Simulation summary

amorphous SiO2 with 4.1 OH/nm², reaction O-H* + SiH3Me → O-SiH2Me* + H2 (SiH3Me = methylsilane), slab cell with a surface area of 1.45 nm² by rev-vdW-DF2//r2SCAN+rVV10 (remark: r2SCAN+rVV10 missed its lab check on barriers; one patch of a glass that a learned potential made; the slab has a lower form) => activation energy Ea referenced to the adsorbed state 1.50 eV, ΔE‡ relative to the separated reactants 1.02 eV
otherwise clean Si(001)-(2×1) surface, reaction Si2H5* → SiH2* + SiH3* (decomposition of an adsorbed fragment; the group's SiH3 moves to a surface Si atom that is three or more bonds from its site, and its Si atom bonds to a surface Si atom that is bonded to its site) at neighbouring atoms of two dimers in one row (Si-Si2H5 and Si-H), lateral cell area of 2.36 nm² by r2SCAN+rVV10 (remark: this method missed its lab check on barriers; a bare dimer is flat rather than buckled in some state; a spin crossing wasn't calculated; an unconfirmed saddle) => activation barrier 0.74 eV, reverse activation barrier Ea(rev) 1.57 eV